Calculated properties

Formula & System & Functional & Remark & Result \\
\hline
Si-terminated C49-TiSi2(021) with Zn in place of one Si atom in the top plane & axes labelled so that a < c < b & BEEF-vdW on rescaled rev-vdW-DF2 geometries & the same calculation in rev-vdW-DF2 missed its lab check on pure metals; the real surface would probably be partly covered by its own adatoms; metastable, as the impurity lies lower away from the site & formation energy of substitutional Zn on the Si site (referenced to the elemental solids) 0.19 eV; segregation energy relative to the equivalent site 5.4 Å below the surface (negative if this site is favored) -0.45 eV \\
interstitial hydrogen near the interface between amorphous HfO2 and monolayer WSe2 & distance to interface 1 = 4.0 Å, in a-HfO2, CN(O) = 1 at q = +1, CN(Hf) = 2 at q = -1 & TASK & one site in one model; the same calculation in HSE06 missed its lab check & defect level (+1/-1) above the valence band edge of monolayer WSe2 0.92 eV \\